Simulation summary

## hexagonal ZrCu2Sn (P63/mmc, No. 194)
DFT-PBEsol results
lowest optical phonon at the zone centre (negative if imaginary): 93.92 cm⁻¹
resistivity from phonons at 300 K (in the basal plane): 31.18 μΩ cm
resistivity from phonons at 300 K (along c): 31.50 μΩ cm
electron-phonon coupling constant λ: 0.195
electrons' mean free path at 300 K: 15.13 nm

## B11 TiAu, +2.4% uniaxial strain along [001]
rev-vdW-DF2 results
lowest optical phonon at the zone centre (negative if imaginary): 101.7 cm⁻¹

## tetragonal MgNiP (I4/mmm, No. 139)
PET-OMat-S (machine-learned potential) results
lowest optical phonon at the zone centre (negative if imaginary): 150.0 cm⁻¹

## tetragonal TiSiC2 (P-4m2, No. 115), +2% uniaxial strain along [001], other dimensions held
MACE-MPA-0 (machine-learned potential) results
lowest optical phonon at the zone centre (negative if imaginary): 115.2 cm⁻¹

## tetragonal TiCo2Pt (P4/mmm, No. 123), -2.25% biaxial strain in the (001) plane, other dimensions held
DFT-PBEsol results
remark: doubtful: the cells may be in different spin or electronic states, so their differences needn't come from the stated change
lowest optical phonon at the zone centre (negative if imaginary): 169.6 cm⁻¹

## hexagonal La2PtPdP2 (P-6m2, No. 187), -1% biaxial strain in the (0001) plane
DFT (r2SCAN) results
lowest optical phonon at the zone centre (negative if imaginary): 50.67 cm⁻¹

## orthorhombic FeNi4 (Immm, No. 71), +3% biaxial strain in the (100) plane
DFT-PBEsol results
lowest optical phonon at the zone centre (negative if imaginary): 112.8 cm⁻¹

## hexagonal TiZr2 (P6/mmm, No. 191)
SevenNet-0 (machine-learned potential) results
lowest optical phonon at the zone centre (negative if imaginary): -58.92 cm⁻¹

## monoclinic lead metaniobate (C2/m, No. 12), -3% biaxial strain in the (001) plane
DFT (r2SCAN) results
lowest optical phonon at the zone centre (negative if imaginary): 56.01 cm⁻¹

## orthorhombic Mo2Ru3Ir2Rh (Amm2, No. 38)
DFT-PBEsol results
lowest optical phonon at the zone centre (negative if imaginary): 118.0 cm⁻¹
electron-phonon coupling constant λ: 0.257
electrons' mean free path at 300 K: 13.40 nm

## orthorhombic HfPt2 (Cmcm, No. 63)
DFT-PBEsol results
lowest optical phonon at the zone centre (negative if imaginary): 55.12 cm⁻¹
electron-phonon coupling constant λ: 0.787
electrons' mean free path at 300 K: 3.578 nm

## tetragonal PdIn2 (I4/mcm, No. 140)
DFT (r2SCAN) results
lowest optical phonon at the zone centre (negative if imaginary): 72.82 cm⁻¹

## rhombohedral HgZn3STe3 (R3m, No. 160)
DFT (r2SCAN) results
lowest optical phonon at the zone centre (negative if imaginary): 21.34 cm⁻¹

## PbSiC (P-3m1)
PET-OMat-S (machine-learned potential) results
lowest optical phonon at the zone centre (negative if imaginary): -37.03 cm⁻¹

## tetragonal CaRh2GaGe (I4mm, No. 107)
PET-OMat-S (machine-learned potential) results
lowest optical phonon at the zone centre (negative if imaginary): 120.9 cm⁻¹

## In2Ga2As3Sb (P3m1), +1.6% uniaxial strain along [1-100]
DFT (r2SCAN) results
lowest optical phonon at the zone centre (negative if imaginary): 30.83 cm⁻¹